Computed values

Q: What does r2SCAN meta-GGA give for the Si-vacancy pair (SiIn–VP) in cubic indium(III) phosphide (F-43m) (charge 0, Cs symmetry, local vibrational mode: the 6th highest of 6, in a phonon gap) (remark: its lab check passed, but had no case like this)?
A: The Δω_harm (²⁸Si→³⁰Si at defect Si) is -1.8 cm^-1.

Q: What does r2SCAN on HSE06 geometries give for Pt on Al's site in wurtzite AlN (P63mc) (charge +1, spin 1, about C3v symmetry, nucleus: Al with 4 N at 1.88 to 1.90 Å, 5.39 Å from the atom with the most spin, mean of 3 alike)?
A: The e²qQ/h of ²⁷Al is 1.86 MHz and the ∫(ρ↑ − ρ↓) dV over the atom's Voronoi cell is -0.001 electrons.